Computed values

C14 NbMn₂ / r2SCAN+rVV10 / average volume per atom 14.5 Å3/atom
CdGaBiSe [P-6m2] / r2SCAN+D4 / average volume per atom 29.4 Å3/atom
normal spinel magnesium orthotitanate, non-spin-polarized / r2SCAN meta-GGA / average volume per atom 10.5 Å3/atom
hexagonal Co₃Rh₅ [P6₃/mmc] / DFT (PBEsol) / average volume per atom 12.6 Å3/atom